Compound & Space group & System & Functional & Remark & Result \\
\hline
orthorhombic copper oxide (Cu$_{2}$O$_{3}$) & Fdd2, no. 43 & - & PET-OMAD-S (machine-learned potential) & - & shear modulus (Hill average) 47.91 GPa; Young's modulus (Hill average) 124.6 GPa; Poisson's ratio (Hill average) 0.300; longitudinal speed of sound in a polycrystal 5.303 km/s; transverse speed of sound in a polycrystal 2.832 km/s; elastic Debye temperature 441.1 K \\
tetragonal intermetallic In$_{2}$ZrTi & P4mm, no. 99 & - & r2SCAN+rVV10 & - & formation energy -0.10 eV per atom \\
hexagonal Ni$_{3}$In & - & +4.5% isotropic strain within the (11-20) plane & r²SCAN & - & lowest optical phonon at the zone centre (negative if imaginary) 77.65 cm⁻¹ \\
trigonal indium selenide (In$_{2}$Se) & P-3m1, no. 164 & fixed In$_{2}$Te cell & DFT-LDA & doubtful & mean Fermi velocity 7.596 10⁵ m/s \\
orthorhombic lithium rhodium oxide (Li$_{3}$RhO$_{4}$) & Cmmm, no. 65 & - & r²SCAN & not the ground state & density 4.444 g/cm³; mean distance to the nearest neighbour 1.967 Å; lattice constant a 5.878 Å; lattice constant b 7.975 Å; lattice constant c 2.993 Å; mean distance from the Rh site to its 6 nearest neighbours 1.971 Å \\
Pd2PtSn & P4/mmm & -3% biaxial strain in the (001) plane & MS-B86bl & - & mean Fermi velocity 2.672 10⁵ m/s; energy relative to the unstrained cell 28.30 meV/atom; mean in-plane stress, positive in tension -9.425 GPa \\
CsHgInF6 & P312 & - & DFT-LDA & - & formation energy -2.35 eV per atom \\
Cd2Zn2S3Te & P3m1 & - & MACE-MPA-0 (machine-learned potential) & - & bulk modulus 45 GPa \\